Relaxed structures from a DFT study of the aqueous cleavage of the In-As bond of InCl2(H2O)-AsH2 (a cluster model of InAs) by HCl; 3 further explicit waters, its parts already together

They can include metastable forms and fragments. Learned potentials proposed many of the starting structures.

An intermediate (1 As, 3 Cl, 11 H, 1 In and 4 O atoms, singlet), relaxed in B3LYP-D4 in a continuum of water:
20
pbc="F F F"
O -0.461 -1.071 2.112
In -1.646 -0.216 0.288
Cl -2.578 0.824 -1.82
Cl -3.043 1.079 1.867
As 0.323 -1.495 -1.222
Cl -3.011 -2.313 0.326
O -0.044 1.438 0.464
O 1.998 -0.039 1.586
O 0.28 2.293 -2.087
H -0.496 -2.042 2.129
H 0.496 -0.836 2.015
H -0.105 -2.172 -2.498
H 1.47 -0.666 -1.732
H 1.078 -2.621 -0.565
H 0.788 1.039 0.812
H 0.18 1.807 -0.431
H 2.579 0.287 2.291
H 2.574 -0.525 0.975
H 0.237 3.256 -2.2
H -0.618 1.975 -2.312

The products' complex (1 As, 3 Cl, 11 H, 1 In and 4 O atoms, singlet), relaxed in B3LYP-D4 in a continuum of water:
20
pbc="F F F"
O -1.024 -0.442 -0.479
In -0.376 1.763 -0.517
Cl -2.114 2.252 1.164
Cl 0.845 3.913 -0.527
As -0.62 -1.315 3.117
Cl -1.661 1.998 -2.615
O 1.428 0.893 -1.678
O 0.987 1.062 1.214
O 0.508 -1.55 -2.443
H -0.534 -0.981 -1.15
H -0.852 -0.863 0.381
H -1.933 -2.009 2.788
H -1.139 -0.696 4.405
H -0.012 -2.53 3.8
H 1.731 1.46 -2.406
H 1.217 0.014 -2.08
H 0.595 0.341 1.757
H 1.827 0.705 0.88
H 0.091 -1.664 -3.313
H 1.035 -2.352 -2.299

The reactants' complex (1 As, 3 Cl, 11 H, 1 In and 4 O atoms, singlet), relaxed in B3LYP-D4 in a continuum of water:
20
pbc="F F F"
O -0.263 0.468 -1.598
In 0.552 -1.518 -1.019
Cl -1.589 -2.73 -1.226
Cl 1.679 -1.976 -3.129
As 1.697 -1.302 1.286
Cl 1.824 2.262 1.921
O 1.775 2.219 -1.524
O -1.884 1.224 0.364
O -2.261 -1.2 1.591
H 0.472 1.144 -1.611
H -0.906 0.785 -0.894
H 0.891 -2.408 1.946
H 2.888 -2.181 0.944
H 1.803 0.935 1.801
H 1.587 3.073 -1.946
H 1.893 2.432 -0.581
H -2.085 0.382 0.846
H -2.743 1.556 0.062
H -3.152 -1.361 1.94
H -2.179 -1.804 0.828
